Simulation summary

* K$_2$BrCl (space group P4/mmm, tetragonal), superlattice with a 1 + 1 repeat: GGA-PBEsol mean electronic relative permittivity 2.496, long-wavelength refractive index (mean over directions) 1.580, birefringence (extraordinary less ordinary index) -0.003